[r2SCAN] Mo2TaNb3Al2C6 [Pm]: average distance from Nb to its 3 nearest neighbors = 2.177 Å, average distance from Ta to its 3 nearest neighbors = 2.218 Å